Zn2SiO5 (Imm2, No. 44), conduction-band electrons / HSE06 with spin–orbit coupling / Seebeck coefficient (1e+18 cm⁻³ doping, 300 K): -410 μV/K / Seebeck coefficient (1e+19 cm⁻³ doping, 300 K): -218 μV/K / Seebeck coefficient (1e+20 cm⁻³ doping, 300 K): -71 μV/K
Bi2InS4F (C2/m, No. 12), conduction-band electrons / HSE06 with spin–orbit coupling / Seebeck coefficient (1e+18 cm⁻³ doping, 300 K): -558 μV/K / Seebeck coefficient (1e+19 cm⁻³ doping, 300 K): -361 μV/K / Seebeck coefficient (1e+20 cm⁻³ doping, 300 K): -170 μV/K / Seebeck coefficient (1e+21 cm⁻³ doping, 300 K): -42 μV/K
In4SeS3 (Pmn2_1, No. 31), mobile holes (h⁺) / r2SCAN with spin–orbit coupling (remark: The undoped crystal's own electrons and holes change the coefficient by 10 μV/K or more up to 10¹⁸ per cm³ at 900 K, and the second set's often at heavier doping and lower temperature too. Those values hang on the gap, and on giving electrons and holes the same relaxation time. r2SCAN usually makes a gap too narrow. HSE06 gives these bands a gap of 1.48 eV) / Seebeck coefficient (1e+18 cm⁻³ doping, 300 K): 612 μV/K / Seebeck coefficient (1e+19 cm⁻³ doping, 300 K): 415 μV/K / Seebeck coefficient (1e+20 cm⁻³ doping, 300 K): 226 μV/K / Seebeck coefficient (1e+21 cm⁻³ doping, 300 K): 82 μV/K
Ti3O5(SeO3) (P1), holes / HSE06 with spin–orbit coupling / Seebeck coefficient (1e+18 cm⁻³ doping, 300 K): 694 μV/K / Seebeck coefficient (1e+19 cm⁻³ doping, 300 K): 496 μV/K / Seebeck coefficient (1e+20 cm⁻³ doping, 300 K): 300 μV/K / Seebeck coefficient (1e+21 cm⁻³ doping, 300 K): 118 μV/K
Cd(OH)Cl (P63mc), holes / r2SCAN with spin–orbit coupling / Seebeck coefficient (1e+18 cm⁻³ doping, 300 K): 779 μV/K / Seebeck coefficient (1e+19 cm⁻³ doping, 300 K): 581 μV/K / Seebeck coefficient (1e+20 cm⁻³ doping, 300 K): 383 μV/K / Seebeck coefficient (1e+21 cm⁻³ doping, 300 K): 186 μV/K
Sr3CaSe4 (P4/mmm, No. 123), mobile holes (h⁺) / HSE06 with spin–orbit coupling / Seebeck coefficient (1e+18 cm⁻³ doping, 300 K): 493 μV/K / Seebeck coefficient (1e+19 cm⁻³ doping, 300 K): 298 μV/K / Seebeck coefficient (1e+20 cm⁻³ doping, 300 K): 124 μV/K / Seebeck coefficient (1e+21 cm⁻³ doping, 300 K): 33 μV/K
Ba2MgC6O6N6 (R-3, No. 148), conduction-band electrons / r2SCAN with spin–orbit coupling / Seebeck coefficient (1e+18 cm⁻³ doping, 300 K): -661 μV/K / Seebeck coefficient (1e+19 cm⁻³ doping, 300 K): -463 μV/K / Seebeck coefficient (1e+20 cm⁻³ doping, 300 K): -269 μV/K / Seebeck coefficient (1e+21 cm⁻³ doping, 300 K): -100 μV/K
Sr3In2P4 (Pnnm, No. 58), mobile holes (h⁺) / r2SCAN with spin–orbit coupling (remark: The undoped crystal's own electrons and holes change the coefficient by 10 μV/K or more up to 10¹⁸ per cm³ at 900 K, and the second set's often at heavier doping and lower temperature too. Those values hang on the gap, and on giving electrons and holes the same relaxation time. r2SCAN usually makes a gap too narrow. HSE06 gives these bands a gap of 1.33 eV) / Seebeck coefficient (1e+18 cm⁻³ doping, 300 K): 445 μV/K / Seebeck coefficient (1e+19 cm⁻³ doping, 300 K): 255 μV/K / Seebeck coefficient (1e+20 cm⁻³ doping, 300 K): 114 μV/K / Seebeck coefficient (1e+21 cm⁻³ doping, 300 K): 44 μV/K
Al4SiO8 (C2/m, No. 12), conduction-band electrons / r2SCAN with spin–orbit coupling / Seebeck coefficient (1e+18 cm⁻³ doping, 300 K): -381 μV/K / Seebeck coefficient (1e+19 cm⁻³ doping, 300 K): -192 μV/K / Seebeck coefficient (1e+20 cm⁻³ doping, 300 K): -58 μV/K
InSbS4 (P2/m, No. 10), conduction-band electrons / HSE06 with spin–orbit coupling / Seebeck coefficient (1e+18 cm⁻³ doping, 300 K): -486 μV/K / Seebeck coefficient (1e+19 cm⁻³ doping, 300 K): -289 μV/K / Seebeck coefficient (1e+20 cm⁻³ doping, 300 K): -109 μV/K / Seebeck coefficient (1e+21 cm⁻³ doping, 300 K): -33 μV/K
BaLaMgTaO6 (F-43m), electrons / r2SCAN with spin–orbit coupling (remark: The electrons are so heavy that they may hop rather than move in bands, which the calculation assumes) / Seebeck coefficient (1e+18 cm⁻³ doping, 300 K): -827 μV/K / Seebeck coefficient (1e+19 cm⁻³ doping, 300 K): -628 μV/K / Seebeck coefficient (1e+20 cm⁻³ doping, 300 K): -430 μV/K / Seebeck coefficient (1e+21 cm⁻³ doping, 300 K): -235 μV/K
Ag2HgSiSeS3 (Cm), holes / r2SCAN with spin–orbit coupling (remark: The undoped crystal's own electrons and holes change the coefficient by 10 μV/K or more up to 10¹⁸ per cm³ at 600 K and up to 10¹⁹ at 900 K, and the second set's often at heavier doping and lower temperature too. Those values, of which some even have their sign reversed, hang on the gap, and on giving electrons and holes the same relaxation time. r2SCAN usually makes a gap too narrow. HSE06 gives these bands a gap of 1.33 eV) / Seebeck coefficient (1e+18 cm⁻³ doping, 300 K): 579 μV/K / Seebeck coefficient (1e+19 cm⁻³ doping, 300 K): 382 μV/K / Seebeck coefficient (1e+20 cm⁻³ doping, 300 K): 191 μV/K / Seebeck coefficient (1e+21 cm⁻³ doping, 300 K): 50 μV/K
Cs2PtCl4 (P4/mmm), electrons / r2SCAN with spin–orbit coupling / Seebeck coefficient (1e+18 cm⁻³ doping, 300 K): -603 μV/K / Seebeck coefficient (1e+19 cm⁻³ doping, 300 K): -405 μV/K / Seebeck coefficient (1e+20 cm⁻³ doping, 300 K): -214 μV/K / Seebeck coefficient (1e+21 cm⁻³ doping, 300 K): -51 μV/K
Sr3Sc(BO3)3 (R-3), holes / r2SCAN with spin–orbit coupling (remark: The holes are so heavy that they may hop rather than move in bands, which the calculation assumes) / Seebeck coefficient (1e+18 cm⁻³ doping, 300 K): 774 μV/K / Seebeck coefficient (1e+19 cm⁻³ doping, 300 K): 575 μV/K / Seebeck coefficient (1e+20 cm⁻³ doping, 300 K): 376 μV/K / Seebeck coefficient (1e+21 cm⁻³ doping, 300 K): 174 μV/K
Zn2InO2(PO4) (C2/c, No. 15), conduction-band electrons / r2SCAN with spin–orbit coupling / Seebeck coefficient (1e+18 cm⁻³ doping, 300 K): -357 μV/K / Seebeck coefficient (1e+19 cm⁻³ doping, 300 K): -171 μV/K / Seebeck coefficient (1e+20 cm⁻³ doping, 300 K): -49 μV/K
Ba2Ge5Si3O18 (P-6), holes / r2SCAN with spin–orbit coupling / Seebeck coefficient (1e+18 cm⁻³ doping, 300 K): 706 μV/K / Seebeck coefficient (1e+19 cm⁻³ doping, 300 K): 507 μV/K / Seebeck coefficient (1e+20 cm⁻³ doping, 300 K): 309 μV/K / Seebeck coefficient (1e+21 cm⁻³ doping, 300 K): 110 μV/K
ZrMo2O8 (Pmn2_1, No. 31), mobile holes (h⁺) / r2SCAN with spin–orbit coupling / Seebeck coefficient (1e+18 cm⁻³ doping, 300 K): 708 μV/K / Seebeck coefficient (1e+19 cm⁻³ doping, 300 K): 510 μV/K / Seebeck coefficient (1e+20 cm⁻³ doping, 300 K): 313 μV/K / Seebeck coefficient (1e+21 cm⁻³ doping, 300 K): 133 μV/K
Hg2CdS3 (Cc), holes / r2SCAN with spin–orbit coupling (remark: The undoped crystal's own electrons and holes change the coefficient by 10 μV/K or more up to 10¹⁹ per cm³ at 600 K and up to 10¹⁹ at 900 K, and the second set's often at heavier doping and lower temperature too. Those values, of which some even have their sign reversed, hang on the gap, and on giving electrons and holes the same relaxation time. r2SCAN usually makes a gap too narrow. HSE06 gives these bands a gap of 0.94 eV) / Seebeck coefficient (1e+18 cm⁻³ doping, 300 K): 566 μV/K / Seebeck coefficient (1e+19 cm⁻³ doping, 300 K): 372 μV/K / Seebeck coefficient (1e+20 cm⁻³ doping, 300 K): 192 μV/K / Seebeck coefficient (1e+21 cm⁻³ doping, 300 K): 58 μV/K
Bi2SeS2 (Immm, No. 71), conduction-band electrons / r2SCAN with spin–orbit coupling (remark: The undoped crystal's own electrons and holes change the coefficient by 10 μV/K or more up to 10¹⁹ per cm³ at 600 K and up to 10¹⁹ at 900 K, and the second set's often at heavier doping and lower temperature too. Those values hang on the gap, and on giving electrons and holes the same relaxation time. r2SCAN usually makes a gap too narrow. HSE06 gives these bands a gap of 0.41 eV) / Seebeck coefficient (1e+18 cm⁻³ doping, 300 K): -399 μV/K / Seebeck coefficient (1e+19 cm⁻³ doping, 300 K): -218 μV/K / Seebeck coefficient (1e+20 cm⁻³ doping, 300 K): -93 μV/K / Seebeck coefficient (1e+21 cm⁻³ doping, 300 K): -29 μV/K
Y3SbO3 (C2/m, No. 12), conduction-band electrons / HSE06 with spin–orbit coupling / Seebeck coefficient (1e+18 cm⁻³ doping, 300 K): -716 μV/K / Seebeck coefficient (1e+19 cm⁻³ doping, 300 K): -517 μV/K / Seebeck coefficient (1e+20 cm⁻³ doping, 300 K): -318 μV/K / Seebeck coefficient (1e+21 cm⁻³ doping, 300 K): -116 μV/K
AgHfF5 (Immm, No. 71), mobile holes (h⁺) / r2SCAN with spin–orbit coupling / Seebeck coefficient (1e+18 cm⁻³ doping, 300 K): 762 μV/K / Seebeck coefficient (1e+19 cm⁻³ doping, 300 K): 564 μV/K / Seebeck coefficient (1e+20 cm⁻³ doping, 300 K): 367 μV/K / Seebeck coefficient (1e+21 cm⁻³ doping, 300 K): 175 μV/K
InAsF6 (R-3), electrons / HSE06 with spin–orbit coupling / Seebeck coefficient (1e+18 cm⁻³ doping, 300 K): -556 μV/K / Seebeck coefficient (1e+19 cm⁻³ doping, 300 K): -360 μV/K / Seebeck coefficient (1e+20 cm⁻³ doping, 300 K): -174 μV/K / Seebeck coefficient (1e+21 cm⁻³ doping, 300 K): -51 μV/K
Al7S10 (R32, No. 155), conduction-band electrons / HSE06 with spin–orbit coupling / Seebeck coefficient (1e+18 cm⁻³ doping, 300 K): -566 μV/K / Seebeck coefficient (1e+19 cm⁻³ doping, 300 K): -369 μV/K / Seebeck coefficient (1e+20 cm⁻³ doping, 300 K): -183 μV/K / Seebeck coefficient (1e+21 cm⁻³ doping, 300 K): -30 μV/K
Si (Ia-3), electrons / r2SCAN with spin–orbit coupling (remark: The undoped crystal's own electrons and holes change the coefficient by 10 μV/K or more up to 10²⁰ per cm³ at 300 K, up to 10²⁰ at 600 K and up to 10²⁰ at 900 K, and the second set's often at heavier doping and lower temperature too. Those values hang on the overlap, and on giving electrons and holes the same relaxation time. r2SCAN can close a real gap. HSE06 gives these bands no gap) / Seebeck coefficient (1e+18 cm⁻³ doping, 300 K): -21 μV/K / Seebeck coefficient (1e+19 cm⁻³ doping, 300 K): -25 μV/K / Seebeck coefficient (1e+20 cm⁻³ doping, 300 K): -33 μV/K / Seebeck coefficient (1e+21 cm⁻³ doping, 300 K): -82 μV/K
BiSc(BO3)2 (R-3), holes / r2SCAN with spin–orbit coupling / Seebeck coefficient (1e+18 cm⁻³ doping, 300 K): 733 μV/K / Seebeck coefficient (1e+19 cm⁻³ doping, 300 K): 534 μV/K / Seebeck coefficient (1e+20 cm⁻³ doping, 300 K): 338 μV/K / Seebeck coefficient (1e+21 cm⁻³ doping, 300 K): 150 μV/K
Cd2ZnO3 (Imm2, No. 44), mobile holes (h⁺) / HSE06 with spin–orbit coupling / Seebeck coefficient (1e+18 cm⁻³ doping, 300 K): 645 μV/K / Seebeck coefficient (1e+19 cm⁻³ doping, 300 K): 448 μV/K / Seebeck coefficient (1e+20 cm⁻³ doping, 300 K): 262 μV/K / Seebeck coefficient (1e+21 cm⁻³ doping, 300 K): 109 μV/K
SrYAl3O7 (Cmm2, No. 35), mobile holes (h⁺) / r2SCAN with spin–orbit coupling (remark: The holes are so heavy that they may hop rather than move in bands, which the calculation assumes) / Seebeck coefficient (1e+18 cm⁻³ doping, 300 K): 709 μV/K / Seebeck coefficient (1e+19 cm⁻³ doping, 300 K): 511 μV/K / Seebeck coefficient (1e+20 cm⁻³ doping, 300 K): 313 μV/K / Seebeck coefficient (1e+21 cm⁻³ doping, 300 K): 116 μV/K
TmPO4 (I4_1/amd, No. 141), mobile holes (h⁺) / HSE06 / Seebeck coefficient (1e+18 cm⁻³ doping, 300 K): 665 μV/K / Seebeck coefficient (1e+19 cm⁻³ doping, 300 K): 468 μV/K / Seebeck coefficient (1e+20 cm⁻³ doping, 300 K): 274 μV/K / Seebeck coefficient (1e+21 cm⁻³ doping, 300 K): 128 μV/K
KNaMoO2F4 (P4/nmm, No. 129), mobile holes (h⁺) / HSE06 with spin–orbit coupling (remark: The holes are so heavy that they may hop rather than move in bands, which the calculation assumes) / Seebeck coefficient (1e+18 cm⁻³ doping, 300 K): 766 μV/K / Seebeck coefficient (1e+19 cm⁻³ doping, 300 K): 568 μV/K / Seebeck coefficient (1e+20 cm⁻³ doping, 300 K): 370 μV/K / Seebeck coefficient (1e+21 cm⁻³ doping, 300 K): 176 μV/K
BaSrGe (Pnma, No. 62), conduction-band electrons / r2SCAN with spin–orbit coupling (remark: The undoped crystal's own electrons and holes change the coefficient by 10 μV/K or more up to 10¹⁸ per cm³ at 300 K, up to 10¹⁹ at 600 K and up to 10¹⁹ at 900 K, and the second set's often at heavier doping and lower temperature too. Those values hang on the gap, and on giving electrons and holes the same relaxation time. r2SCAN usually makes a gap too narrow. HSE06 gives these bands a gap of 0.36 eV) / Seebeck coefficient (1e+18 cm⁻³ doping, 300 K): -289 μV/K / Seebeck coefficient (1e+19 cm⁻³ doping, 300 K): -131 μV/K / Seebeck coefficient (1e+20 cm⁻³ doping, 300 K): -45 μV/K
Cs2Te (Pnma), electrons / HSE06 with spin–orbit coupling / Seebeck coefficient (1e+18 cm⁻³ doping, 300 K): -331 μV/K / Seebeck coefficient (1e+19 cm⁻³ doping, 300 K): -150 μV/K / Seebeck coefficient (1e+20 cm⁻³ doping, 300 K): -46 μV/K
BaPbO3 (Imma, No. 74), conduction-band electrons / HSE06 with spin–orbit coupling / Seebeck coefficient (1e+18 cm⁻³ doping, 300 K): -351 μV/K / Seebeck coefficient (1e+19 cm⁻³ doping, 300 K): -166 μV/K / Seebeck coefficient (1e+20 cm⁻³ doping, 300 K): -46 μV/K